Calculated properties

Formula; System; Functional; Remark; Result
acetic acid attack in water that cleaves the Ga–O bond of a Ga(OH)₂(H₂O)-OGa(OH)₂(H₂O) cluster used to model Ga₂O₃; 3 further explicit waters, etchant at 1 mol/L, a path on which the metal first binds the new group; ωB97M-V/SMD//B3LYP-D4; "this method missed its lab check; includes the metal's uptake of water; the metal may hold too few waters; forms with a further bridge, which can be much lower, were left out"; "Gibbs free energy change from the separated reactants to the bond-intact intermediate bearing a new non-water ligand on the metal center at 25 °C -31.6 kJ mol⁻¹; ΔG of the product complex vs. separated reactants (25 °C) -7.7 kJ mol⁻¹"
reaction in which Cl₂ in water oxidizes the gallium–phosphorus bond of the GaP model cluster Ga(OH)₂(H₂O)-PH₂; 3 further explicit waters, etchant at 1 mol/L, multistep oxidation; ωB97M-V/C-PCM//B3LYP-D4; "this method missed its lab check; includes the metal's uptake of water; the metal may hold too few waters"; Gibbs energy of the intermediate relative to the separated reactants (with the bond whole and no new group other than water on the metal after the oxidant has split, 25 °C) -234.5 kJ/mol
oxidation of the Si–H bond in the silicon cluster model SiH(SiH₃)F–H by HO₂⁻ in aqueous solution; 3 further explicit waters, etchant at 1 mol/L, multistep oxidation; LC-ωPBE-D3(BJ)/SMD//B3LYP-D4; this method missed its lab check; "ΔGIM relative to the sum of the isolated reactants (adduct intermediate, T = 25 °C) -29.5 kJ mol⁻¹; relative Gibbs energy of TS2 at 25 °C (forming H-O, breaking Si-H and O-O, transferring H, separated reactants = 0) 60.9 kJ mol⁻¹; ΔG of the product complex vs. separated reactants (25 °C) -452.8 kJ mol⁻¹"
Si–Si bond oxidation by H₂O₂ in the presence of HF in water (SiH(SiH₃)F-SiH₃ cluster model of Si); 3 further explicit waters, etchant at 1 mol/L, its parts already together, multistep oxidation; ωB97M-V/C-PCM//B3LYP-D4; this method missed its lab check; "ΔGIM relative to the sum of the isolated reactants (adduct intermediate, T = 25 °C) 53.7 kJ mol⁻¹; ΔG_rel(TS2) vs. separated reactants, 2 Si-O bonds made, Si-Si and O-O broken, 25 °C 91.2 kJ mol⁻¹; ΔG of the product complex vs. separated reactants (25 °C) -508.0 kJ mol⁻¹"